DFT results

crystal; symmetry; theory; remark; result
MgGeO₃; Cm, #8; PBEsol; doubtful; directionally averaged hole effective mass (harmonic mean) 3.898 m_e
ThSrCl₆; R3̄, #148; SOGGA; doubtful; directionally averaged hole effective mass (harmonic mean) 3.634 m_e
MgBaS₂O₈; R3̄, #148; HSE06; -; directionally averaged hole effective mass (harmonic mean) 2.735 m_e
Ga₆Te₄SeS; Cm, #8; r2SCAN+D3(BJ); -; directionally averaged hole effective mass (harmonic mean) 0.490 m_e
Sc₃NO₃; P2₁/m, #11; PBEsol; -; "directionally averaged hole effective mass (harmonic mean) 1.153 m_e; polycrystalline shear modulus in the Voigt-Reuss-Hill approximation 103.1 GPa; Young's modulus (Voigt–Reuss–Hill average) 260.9 GPa; Poisson's ratio (Voigt–Reuss–Hill average) 0.266; vL (polycrystal) 8.836 km s⁻¹"
SnAlScZnN₄; Pm, #6; WC; -; directionally averaged hole effective mass (harmonic mean) 0.436 m_e
HfSiGe5C7; Cm; PBEsol; -; "directionally averaged hole effective mass (harmonic mean) 0.691 m_e; mixing energy relative to HfSi₆C₇ and HfGe₆C₇ in the Imm2 structure 5.993 meV/atom"
GaMg₂PN₄; Pmn2₁, #31; LDA; doubtful; directionally averaged hole effective mass (harmonic mean) 1.492 m_e